Calculated properties

MnLi3Sb4O12 in P1, no. 1; r2SCAN+U; average Bader volume of Li 3.1 Å3; average Bader volume of Mn 10.0 Å3; average Bader volume of Sb 9.6 Å3; average Bader volume of O 13.5 Å3
NiZrMg in Cmcm, no. 63; r2SCAN; density of states at the Fermi energy 0.48 per eV per atom
Fe2NdBaO5 in Pmma, no. 51; HSE06 (remark: 4f moments left out); maximum absolute site-projected moment within Fe spheres 3.78 μB; maximum absolute site-projected moment within O spheres 0.15 μB
Eu2LuNbO6 in P21/c; r2SCAN; formation energy -3.39 eV atom⁻¹